Calculated properties

r²SCAN predicts that the (100) surface of Ni5Al3 (Pbam) (12.4 Å film) has a surface energy σ of 2.4 J m-2.

PBEsol predicts that a (100) slab of orthorhombic TaCo₅ (Cmmm) (5.3-Å-thick slab) has a surface energy σ of 3.2 J m-2.

r²SCAN predicts that a (010) slab of monoclinic InAl₂P₂As (Cm) (10.0-Å-thick slab) has a surface energy σ of 0.9 J m-2.

PBEsol predicts that the (100) surface of RbNbAsO5Cl (P4/nmm) (6.7 Å film) has a surface energy σ of 0.4 J m-2.